{"compound": "BeCdSn₂As₄", "space_group": "I4̄", "system": "evaluated at temperature T = 300 K", "method": "r2SCAN+rVV10", "lattice thermal conductivity κL in the a direction [W m-1 K-1]": 13, "lattice thermal conductivity along the b axis [W m-1 K-1]": 13, "lattice thermal conductivity along the c axis [W m-1 K-1]": 11}
{"compound": "chalcopyrite BeGeP₂", "system": "positive charge carriers (holes)", "method": "HSE06 with spin–orbit coupling", "thermopower at 900 K for a doping level of 1e+18 cm⁻³ [μV K⁻¹]": 666, "thermopower at 900 K for a doping level of 1e+19 cm⁻³ [μV K⁻¹]": 468, "thermopower at 900 K for a doping level of 1e+20 cm⁻³ [μV K⁻¹]": 275, "thermopower at 900 K for a doping level of 1e+21 cm⁻³ [μV K⁻¹]": 107}